First-principles data

We ran r²SCAN on HSE06 geometries on C on O's site next to interstitial F in monoclinic HfO2 (P21/c) (charge 0, spin 1/2, on the O site with 3 Hf at a mean 2.08 Å, about C1 symmetry, nucleus: O with 4 Hf at 2.11 to 2.26 Å, 2.95 Å from the atom with the most spin) (remark: a lower, rearranged state exists; in a test radical the isotropic part was over 25% off the all-electron value) and found that its isotropic hyperfine parameter a for ¹⁷O is -12.6 MHz and its anisotropic part b of the ¹⁷O hyperfine interaction (A∥ = a_iso + 2b) is -2.84 MHz.

We ran PBEsol on HSE06 geometries on the Zr–vacancy complex (ZrSi–VSi) in α-quartz silicon dioxide (P3221) (charge -1, spin 1/2, about C1 symmetry, nucleus: O with 2 Si at 1.61 to 1.62 Å, 2.72 Å from the atom with the most spin) and found that its isotropic hyperfine parameter a for ¹⁷O is -5.20 MHz, its anisotropic part b of the ¹⁷O hyperfine interaction (A∥ = a_iso + 2b) is -2.56 MHz, its ¹⁷O quadrupolar coupling constant CQ is -5.35 MHz and its site spin magnetisation (Voronoi-cell integration) is 0.014 electrons.

When the C–N complex (CAl–NO) in sapphire (aluminum oxide) (charge +1, spin 1/2, about C1 symmetry, nucleus: O with 3 Al at 1.80 to 1.93 Å, 2.49 Å from the atom with the most spin) is calculated with HSE06 (remark: this charge is never the stable one), the isotropic hyperfine parameter a for ¹⁷O is -40.1 MHz, the anisotropic part b of the ¹⁷O hyperfine interaction (A∥ = a_iso + 2b) is -37.2 MHz, the ¹⁷O quadrupolar coupling constant CQ is 1.65 MHz, the electric field gradient asymmetry parameter is 0.39, the site spin magnetisation (Voronoi-cell integration) is 0.221 electrons and the site-projected net spin of s character (PAW sphere) is 0.007 electrons.

We ran r²SCAN on HSE06 geometries on the vacancy–H complex (V_Ga–H_i) in IGZO (InGaZnO4) (P2/m) (Ga and Zn ordered in rows, charge -1, spin 1/2, about C1 symmetry, nucleus: O with 1 Ga at 1.89 Å and 1 Zn at 2.00 Å, with the most spin) (remark: this charge is never the stable one; in a test radical the isotropic part was over 25% off the all-electron value) and found that its isotropic hyperfine parameter a for ¹⁷O is -81.6 MHz and its anisotropic part b of the ¹⁷O hyperfine interaction (A∥ = a_iso + 2b) is -99.9 MHz.